Calculated properties

B3LYP-D4/C-PCM run on TS1 structure for attack of HBr on MoO2(OH)-OMoO2OH (a molecular model of MoO3) leading to Mo–O cleavage in water, 3 further explicit waters, etchant at 1 mol/L, its parts already together, a path on which the metal first binds the new group; at this point: Mo-Br forms finished: length of the Mo–O bond to the leaving group = 1.894 Å, abs(ν_imag) = 122 1/cm, d(Mo–Br) of the forming bond = 3.245 Å, forming bond–leaving group bond angle = 80 °
ωB97X-D3(BJ) run on gaseous Mo(O)H⁻, quintet, anion of: hydridooxomolybdenum (remark: a ground state's spin is unsure) finished: interatomic distance d(Mo-O) = 1.721 Å, interatomic distance d(Mo-H) = 1.800 Å, bond angle ∠(H–Mo–O) = 120 °
PBE0-D3(BJ) run on gaseous MoO2HCl finished: interatomic distance between the central molybdenum atom and the oxygen atom of the ligand = 1.662 Å, interatomic distance between the central molybdenum atom and the hydrogen atom of the ligand = 1.708 Å, interatomic distance between the central molybdenum atom and the chlorine atom of the ligand = 2.247 Å, IAO charge on the central Mo = 1.51 e, Bader partial charge on the Mo centre = 2.37 e
B3LYP-D4/C-PCM run on intermediate (INT) along the aqueous-phase pathway for Mo–O bond breaking by F⁻ in the MoO2(OH)-OMoO2OH cluster model of MoO3, 3 further explicit waters, etchant at 1 mol/L, a path on which the metal first binds the new group; at this point: with the bond whole and a new group other than water on the metal finished: length of the Mo–O bond to the leaving group = 1.894 Å, new Mo–F bond length = 1.915 Å, angle between the newly bound group and the leaving group at the reaction center = 88 °
ωB97X-D3(BJ) run on gaseous MoOI2⁺, doublet, cation of: diiodooxomolybdenum finished: interatomic distance d(Mo-O) = 1.620 Å, distance from central Mo to ligand I = 2.486 Å, angle subtended at Mo by two I atoms = 112 °, bond angle ∠(I–Mo–O) = 111 °
ωB97X-D3(BJ) run on gas-phase reaction MoH2Cp2 + Si(OH)(OSiH3)3 → MoH(OSi(OSiH3)3)Cp2 + H2, second reactant: a molecular model of a lone silanol; surface modeled: silica finished: new Mo–O bond length in the first product = 2.07 Å, MBO(Mo–O) for the new bond in the first product = 0.58, q_Hirshfeld(Mo) in product 1 = 0.51 e, length of the hydrogen–hydrogen bond formed in the second reaction product = 0.76 Å, MBO(H–H) for the new bond in product 2 = 1.00
ωB97X-D3(BJ) run on gaseous MoO(Me-amd)2, name: bis(N,N'-dimethylacetamidinato)oxomolybdenum finished: interatomic distance d(Mo-O) = 1.657 Å, distance from central Mo to ligand N = 2.115 Å, smallest N–Mo–N bond angle = 62 °, widest angle at molybdenum between two Mo–N bonds = 129 °, θ_min(N–Mo–O) = 115 °, maximum bond angle θ(N-Mo-O) = 116 °
ωB97X-D3(BJ) run on gas-phase reaction MoH2Cp2 + SiH3OH → MoH(OSiH3)Cp2 + H2, second reactant: a molecular model of a lone silanol, in its smallest model; surface modeled: silica finished: new Mo–O bond length in the first product = 2.07 Å, MBO(Mo–O) for the new bond in the first product = 0.66, q_Hirshfeld(Mo) in product 1 = 0.51 e, length of the hydrogen–hydrogen bond formed in the second reaction product = 0.76 Å, MBO(H–H) for the new bond in product 2 = 1.00
B3LYP-D4/C-PCM run on the third transition state in the aqueous cleavage of the Mo-O bond of MoO2(OH)-OMoO2OH (a cluster model of MoO3) by two HF, 3 further explicit waters, etchant at 1 mol/L, its parts already together, a path on which the metal first binds the new group; at this point: H transfer finished: length of the Mo–O bond to the leaving group = 2.249 Å, abs(ν_imag) = 722 1/cm
ωB97X-D3(BJ) run on gaseous MoOCl2⁻, doublet, anion of: dichlorooxomolybdenum finished: interatomic distance d(Mo-O) = 1.659 Å, distance from central Mo to ligand Cl = 2.342 Å, angle subtended at Mo by two Cl atoms = 122 °, bond angle ∠(Cl–Mo–O) = 119 °
B3LYP-D4/C-PCM run on first intermediate in the aqueous cleavage of the Mo-O bond of MoO2(OH)-OMoO2OH (a cluster model of MoO3) by HF with H3O⁺, 3 further explicit waters, etchant at 1 mol/L, its parts already together, a path on which the metal first binds the new group; at this point: with the bond whole and a new group other than water on the metal finished: length of the Mo–O bond to the leaving group = 1.915 Å, new Mo–F bond length = 1.946 Å, angle between the newly bound group and the leaving group at the reaction center = 152 °
ωB97X-D3(BJ) run on gaseous MoOClI⁺, doublet, cation of: chloroiodooxomolybdenum finished: interatomic distance d(Mo-O) = 1.619 Å, interatomic distance d(Mo-Cl) = 2.175 Å, interatomic distance d(Mo-I) = 2.480 Å, bond angle ∠(Cl–Mo–I) = 114 °, bond angle ∠(Cl–Mo–O) = 112 °, bond angle ∠(I–Mo–O) = 110 °